| crystal | space group | theory | formation enthalpy [eV atom⁻¹] |
|---|---|---|---|
| K3Mo(PO4)2 | P-3m1 | r2SCAN+U | -2.46 |
| Y4Cu2S | C2/m | r²SCAN | -0.76 |
| Sc2PtSe | Cmcm | r²SCAN | -1.56 |
| CuGe4Hf4 | C2/m, no. 12 | r²SCAN | -0.63 |